Computed values

Compound, Space group, System, experiment, Functional, Result
rhombohedral Na₂CrMoO₄, R-3m, -, -, r2SCAN+U, cell volume per atom 11 A^3/atom
monoclinic Pb₃Re₂O₈F₄, C2, -, -, r2SCAN+rVV10, mass density 7.33 g/cc; cohesive energy 5.03 eV atom⁻¹
Y2NiCrO6, P21/c, -, -, DFT (r2SCAN), calculated E_g^dir 0.26 eV
tetragonal Fr₉Mn₂O₂F₉, I4/mmm, -, -, r2SCAN+U, largest local moment 4.20 μB; saturation magnetic polarisation J_s 0.00 T; FM stabilisation energy against the most favourable competing order -23 meV per magnetic atom
delafossite CuCrO₂, -, -, -, r2SCAN+U, current spin polarization along the optimal direction 0.0 %; max. AM spin splitting 0.00 eV; mean altermagnetic spin-splitting energy ⟨ΔE⟩ 0.000 eV
cubic Rb₂NaIrBr₆, Fm-3m, no spin, -, DFT (r2SCAN), shear modulus μ 11 GPa; Young's modulus 29 GPa
CrAsO4, Pnma, -, CrAsO4 (phase not stated): formation enthalpy -1062.1 kJ/mol (298.15 K), DFT (r2SCAN), ΔH_f -1.8 eV atom⁻¹
Li2CrV3O8, C2/m, -, -, r2SCAN+U, ΔH_f -2.5 eV atom⁻¹
tetragonal BaSrRh₄As₄, P4/mmm, -, -, DFT (r2SCAN), shear modulus μ 37 GPa; Young's modulus 96 GPa
monoclinic NbOI₂, C2, -, -, r2SCAN+rVV10, ΔH_f -1.5 eV atom⁻¹
orthorhombic PbHgF₃, Cmce, -, -, DD-r2SCANH with spin-orbit coupling, DD-r2SCANH minimum direct gap minus fundamental gap 0.65 eV
orthorhombic RbCaBr₃, Pnma, -, -, r2SCAN+rVV10, cell volume per atom 34 A^3/atom
tetragonal LaPdSnGe₂, P4mm, -, -, DFT-PBEsol, mass density 7.90 g/cc; electronic density of states at the Fermi level N(E_F) 0.28 per eV per atom
tetragonal Ba₂CrPaO₆, P4/mbm, -, -, DFT (r2SCAN), cell volume per atom 15 A^3/atom
hexagonal Ba₂SrI₆, P-62m, -, -, G0W0 with spin-orbit coupling, calculated electronic band gap 4.4 eV
orthorhombic Th(PO₄)I, Cmcm, -, -, r2SCAN+rVV10, net magnetic moment μ 0.0 μB/atom
tetragonal LaRh₂Si₂, I4/mmm, -, -, DFT-PBE, ΔH_f -1.1 eV atom⁻¹
orthorhombic Cd₂GeSe₄, Pnma, -, -, HSEsol, net magnetic moment μ 0.0 μB/atom
monoclinic BaSr₃P₂Br₂, Cm, -, -, hybrid DFT (HSE06), calculated E_g^dir 2.26 eV
tetragonal K₂LiCrF₆, P4/mmm, -, -, hybrid DFT (HSE06), largest local moment 2.39 μB; saturation magnetic polarisation J_s 0.00 T; FM stabilisation energy against the most favourable competing order -11 meV per magnetic atom
Ca6Ti6GeF40, P1, -, -, r2SCAN+U, ΔH_f -3.8 eV atom⁻¹
tetragonal TiCoGeH, P4/nmm, -, -, DFT (r2SCAN), K_0 164 GPa
Ni9O10, P-1, -, -, r2SCAN+U, net magnetic moment μ 0.0 μB/atom
monoclinic Cr₂V₃F₁₂, P2, -, -, r2SCAN+U, cell volume per atom 12 A^3/atom